{"formula": "clean Ru(0001)", "case": "reaction [C5H7O2]* + Ru(C6H6)(chd) → [C5H7O2]Ru(C6H6)* + chd (Ru(C6H6)(chd) = (benzene)(1,3-cyclohexadiene)ruthenium) at a full inhibitor layer of acetylacetone (enol) (bound by Hacac → C5H7O2* + ½ H2; 2.5 per nm²), 1.57 nm² supercell", "xc": "r2SCAN+rVV10", "remark": "not checked against measurements", "reaction energy (from the separated reactants to the separated products) [eV]": 2.02}
{"formula": "Mo(111) surface reaction step MoCl5(s) + BH2(s) → MoCl4(s) + BH2Cl(s), with (s) denoting an adsorbed surface species", "xc": "RPBE//rev-vdW-DF2", "remark": "this method puts whole depositions too far uphill", "reaction energy (each species adsorbed separately) [eV]": 0.34}
{"formula": "amorphous SiO2 with 4.1 OH per nm²", "case": "reaction O-H* + SiMe3Cl → O-SiMe3* + HCl (SiMe3Cl = chlorotrimethylsilane), 1.45 nm² cell", "xc": "rev-vdW-DF2//r2SCAN+rVV10", "remark": "not checked against measurements; one patch of a glass that a learned potential made; the slab has a lower form", "reaction energy (from the separated reactants to the adsorbed products) [eV]": -0.58, "reaction energy (from the separated reactants to the separated products) [eV]": -0.27, "desorption energy of the gaseous product [eV]": 0.32}